Simulation summary

Crystal & Case & Functional & Remark & Result \\
\hline
isolated Fe⁰–Cs⁰ atom pair & lowest-lying state found, measured from the free-atom dissociation limit & scalar-relativistic MP2 & not checked against measurements & interaction energy at a separation of 0.4 Å 4162.8 eV; interaction energy at a separation of 0.45 Å 2973.5 eV; interaction energy at a separation of 0.5 Å 2122.8 eV; interaction energy at a separation of 0.6 Å 1145.6 eV; interaction energy at a separation of 0.7 Å 672.2 eV; interaction energy at a separation of 0.8 Å 413.6 eV \\
isolated As⁰–Y⁰ atom pair & lowest-lying state found, measured from the free-atom dissociation limit & scalar-relativistic Hartree-Fock & not checked against measurements & interaction energy at a separation of 2.2 Å 0.137 eV \\
isolated La⁰–W⁰ atom pair & lowest-lying state found, measured from the free-atom dissociation limit & scalar-relativistic CCSD(T) & not checked against measurements; less sure, as one determinant describes the pair poorly & interaction energy at a separation of 0.9 Å 498.2 eV; interaction energy at a separation of 1 Å 311.7 eV \\
isolated Ge⁰–Pt⁰ atom pair & lowest-lying state found, measured from the free-atom dissociation limit & scalar-relativistic LDA & not checked against measurements; lacks spin-orbit coupling, which matters here & interaction energy at a separation of 1 Å 190.7 eV; interaction energy at a separation of 1.1 Å 117.9 eV; interaction energy at a separation of 1.2 Å 71.19 eV; interaction energy at a separation of 1.3 Å 41.65 eV; interaction energy at a separation of 1.4 Å 23.00 eV; interaction energy at a separation of 1.5 Å 11.19 eV \\
isolated B⁰–N⁰ atom pair & lowest-lying state found, measured from the free-atom dissociation limit & scalar-relativistic LDA & not checked against measurements & interaction energy at a separation of 0.05 Å 7370.1 eV; interaction energy at a separation of 0.07 Å 4735.2 eV; interaction energy at a separation of 0.1 Å 2866.0 eV; interaction energy at a separation of 0.125 Å 2039.9 eV; interaction energy at a separation of 0.15 Å 1511.3 eV; interaction energy at a separation of 0.2 Å 891.7 eV \\
isolated Ba⁰–Tl⁰ atom pair & lowest-lying state found, measured from the free-atom dissociation limit & scalar-relativistic CCSD(T) & not checked against measurements & interaction energy at a separation of 0.45 Å 6632.7 eV; interaction energy at a separation of 0.5 Å 4825.5 eV; interaction energy at a separation of 0.6 Å 2692.4 eV; interaction energy at a separation of 0.7 Å 1568.4 eV; interaction energy at a separation of 0.8 Å 962.0 eV; interaction energy at a separation of 0.9 Å 605.0 eV \\
isolated Li⁰–Tl⁰ atom pair & lowest-lying state found, measured from the free-atom dissociation limit & scalar-relativistic ωB97M-V & not checked against measurements & interaction energy at a separation of 0.4 Å 780.7 eV; interaction energy at a separation of 0.45 Å 564.1 eV; interaction energy at a separation of 0.5 Å 417.5 eV; interaction energy at a separation of 0.6 Å 243.5 eV \\
an isolated pair of neutral Zn and Ga atoms & lowest electronic state found, relative to the separate atoms & scalar-relativistic Hartree-Fock & not checked against measurements & interaction energy at a separation of 2 Å 2.047 eV; interaction energy at a separation of 2.2 Å 1.002 eV; interaction energy at a separation of 2.4 Å 0.510 eV \\
isolated B⁰–V⁰ atom pair & lowest-lying state found, measured from the free-atom dissociation limit & scalar-relativistic MP2 & not checked against measurements & interaction energy at a separation of 0.8 Å 53.29 eV; interaction energy at a separation of 1 Å 16.82 eV; interaction energy at a separation of 1.1 Å 9.047 eV; interaction energy at a separation of 1.2 Å 4.405 eV; interaction energy at a separation of 1.3 Å 1.307 eV; interaction energy at a separation of 1.4 Å -0.586 eV \\
isolated Ga⁰–I⁰ atom pair & lowest-lying state found, measured from the free-atom dissociation limit & scalar-relativistic ωB97M-V & not checked against measurements & interaction energy at a separation of 2.2 Å -2.746 eV \\
isolated Lu⁰–Os⁰ atom pair & lowest-lying state found, measured from the free-atom dissociation limit & scalar-relativistic MP2 & not checked against measurements; lacks spin-orbit coupling, which matters here; far from CCSD(T), as second order isn't enough & interaction energy at a separation of 1.5 Å 14.56 eV; interaction energy at a separation of 1.6 Å 5.986 eV; interaction energy at a separation of 2 Å -4.202 eV \\
isolated Rb⁰–In⁰ atom pair & lowest-lying state found, measured from the free-atom dissociation limit & scalar-relativistic PBE0 & not checked against measurements & interaction energy at a separation of 0.7 Å 915.8 eV; interaction energy at a separation of 0.8 Å 557.5 eV; interaction energy at a separation of 0.9 Å 342.6 eV; interaction energy at a separation of 1 Å 217.5 eV; interaction energy at a separation of 1.1 Å 142.9 eV; interaction energy at a separation of 1.2 Å 96.57 eV \\